DFT results

When AgBa2LiP2(11-20) surface (space group P-6m2) (4.4 Å film) is calculated with r2SCAN+D3(BJ)-ATM+SOC (remark: doubtful: it includes the strain energy of another functional's geometry), the surface energy is 0.74 J/m².

When Cu3Ag7(110) surface (space group P4/mmm) (8.1 Å film) is calculated with BEEF-vdW, the work function is 4.45 eV.

When Li substituting for P (site 4 of 5) in BeP2 (space group C2/c) (1 in 32) is calculated with HSE06, the calculated widest gap near the Fermi level is 1.036 eV and the calculated gap between filled and empty levels is 1.036 eV.

When In substituting for Nb in NbRbCs2OF5 (space group I4mm) (1 in 4) is calculated with r2SCAN (remark: doubtful: a missing or small moment may come from starting with too little spin, or none), the substitution energy is 1.12 eV.

When Sc substituting for Ta (site 1 of 2) in NbTa2Hf3C6 (space group P3m1) (1 in 6) is calculated with OFR2 (remark: doubtful: it includes the strain energy of another functional's geometry), the substitution energy is -0.66 eV.

We ran PBEsol on K6O2Se (space group P-31m) and found that its formation energy is -1.05 eV per atom.

When AlCu4Y5 (space group P4/mmm) is calculated with PBEsol, the elastic constant C33 is 111.9 GPa, the elastic constant C44 is 42.40 GPa, the Poisson's ratio (Hill average) is 0.286, the longitudinal speed of sound in a polycrystal is 4.638 km/s, the transverse speed of sound in a polycrystal is 2.539 km/s and the elastic Debye temperature is 307.4 K.

When CoMo3Fe3 (space group I4mm) is calculated with r2SCAN, the density is 9.189 g/cm³, the mean distance to the nearest neighbour is 2.566 Å, the mean distance from Fe to its 8 nearest neighbours is 2.563 Å and the mean distance from Mo to its 8 nearest neighbours is 2.598 Å.